{"compound": "FePdP", "space_group": "Pnma, orthorhombic", "method": "r2SCAN", "volume per atom [A^3/atom]": 12.6}